Calculations on MgBe3Po2Te2 [P-4m2] with G0W0 from r2SCAN yield an electrons' onset of fast impact ionisation by G0W0 of 6.5 eV, a holes' onset of fast impact ionisation by G0W0 of 10.9 eV, a lifetime of electrons 15 eV above the conduction bottom by G0W0 of 0.55 fs and a calculated band gap by G0W0, as the ionisation rates use it of 2.92 eV.